Computed values

EAM (force field) predicts that WAu3 (space group Pmmn) (+0.75% uniaxial strain along [010]) has a strain energy per atom of 0.255 meV atom⁻¹ and a σ (uniaxial, tension positive) of 0.612 GPa.
SevenNet-0 (machine-learned potential) predicts that Ga4Pd2Cu2Y3 (space group Cm) (ε_biax = +3% in the (001) plane) has a strain energy per atom of 7.265 meV atom⁻¹ and a half-trace of the in-plane stress tensor (compression negative) of 2.102 GPa.
DFT (PBEsol) gives HfCdF6 (space group P4/mmm) (ε_biax = -2.25% in the (001) plane) a strain energy per atom of 16.46 meV atom⁻¹ and a half-trace of the in-plane stress tensor (compression negative) of -6.072 GPa.
PET-OMAD-S (machine-learned potential) gives Mg4GaSn5 (space group P4/mmm) (+3% uniaxial strain along [110]) a strain energy per atom of 0.973 meV atom⁻¹ and a σ (uniaxial, tension positive) of 0.491 GPa.
MACE-MPA-0 (machine-learned potential) gives PtHfGe (space group Pnma) (ε_biax = +1% in the (010) plane) a strain energy per atom of 2.744 meV atom⁻¹ and a half-trace of the in-plane stress tensor (compression negative) of 2.505 GPa.
MACE-MPA-0 (machine-learned potential) gives GeSe (space group P63/mmc) (-1.2% biaxial strain in the (10-10) plane) a strain energy per atom of 2.394 meV atom⁻¹ and a half-trace of the in-plane stress tensor (compression negative) of -1.391 GPa.
MACE-MPA-0 (machine-learned potential) gives Cu2AgCo9 (space group P-1) (-1.5% biaxial strain in (001), no Poisson relaxation) a strain energy per atom of 6.720 meV atom⁻¹ and a half-trace of the in-plane stress tensor (compression negative) of -6.405 GPa.
MEAM (force field) gives Ni2Co3 (space group P4/mmm) (ε_biax = +0.75% in the (110) plane) a strain energy per atom of 1.075 meV atom⁻¹ and a half-trace of the in-plane stress tensor (compression negative) of 2.066 GPa.
EAM (force field) predicts that Al4Cu5Pt (space group P3m1) (-3.6% biaxial strain in (0001), no Poisson relaxation) has a strain energy per atom of 23.79 meV atom⁻¹ and a half-trace of the in-plane stress tensor (compression negative) of -7.819 GPa.
SevenNet-0 (machine-learned potential) gives SnAgY (space group P63mc) (ε_biax = +3.6% in the (0001) plane) a strain energy per atom of 21.53 meV atom⁻¹ and a half-trace of the in-plane stress tensor (compression negative) of 3.663 GPa.
PET-OMat-S (machine-learned potential) gives Y2NiAl4Ge2 (space group I4/mmm) (-3.6% biaxial strain in the (110) plane) a strain energy per atom of 33.33 meV atom⁻¹ and a half-trace of the in-plane stress tensor (compression negative) of -8.592 GPa.
rev-vdW-DF2 gives 3R graphite (carbon) (ε_[11-20] = +1%, uniaxial) a strain energy per atom of 2.680 meV atom⁻¹ and a σ (uniaxial, tension positive) of 9.936 GPa.
r2SCAN+D3(BJ) gives α-bismuth selenide (ε_[1-100] = +1.5%, uniaxial) a strain energy per atom of 1.304 meV atom⁻¹ and a σ (uniaxial, tension positive) of 0.978 GPa.
DFT (PBEsol) predicts that In2Ga3AlAs6 (space group C222) (+3% biaxial strain in the (001) plane, other dimensions held) (remark: doubtful: two programs disagree under PBEsol) has a strain energy per atom of 17.74 meV atom⁻¹.
DFT (r2SCAN) predicts that GaSrSiH (space group P3m1) (ε_biax = -2.4% in the (10-10) plane) has a strain energy per atom of 8.815 meV atom⁻¹ and a half-trace of the in-plane stress tensor (compression negative) of -3.208 GPa.
SevenNet-l3i5 (machine-learned potential) predicts that Mg4ZnS5 (space group R3m) (+1.5% uniaxial strain along [11-20]) has a strain energy per atom of 0.924 meV atom⁻¹ and a σ (uniaxial, tension positive) of 0.871 GPa.